Calculated properties

According to CHGNet 0.3.0 (machine-learned potential), NiAs-type VP(10-10) surface (film 5.4 angstroms in thickness) has a surface energy of 0.65 J/m2.
At the PBEsol+D3 level, a (0 1 0) slab of sinoite (Si2N2O) (film 11.1 angstroms in thickness) shows a surface energy of 2.50 J/m2.
According to PBEsol, Ta2O5(1 1 0) surface in Cmmm, orthorhombic (film 11.0 angstroms in thickness) has a surface energy of 0.70 J/m2.
At the LDA level, Mo2CSi(1 0 0) surface in Pmn2_1, orthorhombic (film 7.5 angstroms in thickness) (remark: doubtful: it includes the strain energy of another functional's geometry) shows a surface energy of 3.10 J/m2.
At the MEAM (force field) level, Ti(0001) surface in P6/mmm, hexagonal (film 9.3 angstroms in thickness) shows a surface energy of 1.86 J/m2. In experiments on Ti (phase not stated), the mean surface energy is 1.7 J/m² (high temperature, printed temperature unit doubtful).
At the PET-OMat-S (machine-learned potential) level, the (010) surface of Al3AsSb2 in Imm2 (6.4 Å film) shows a surface energy of 0.57 J/m2.
At the revPBE level, B2 NiMn(1 1 0) surface (film 10.1 angstroms in thickness) (remark: doubtful: it includes the strain energy of another functional's geometry) shows a surface energy of 1.81 J/m2.
At the PBEsol level, ordered Sn0.5Si0.5O2(1 0 0) surface in I-4, tetragonal (film 7.9 angstroms in thickness) shows a surface energy of 0.38 J/m2.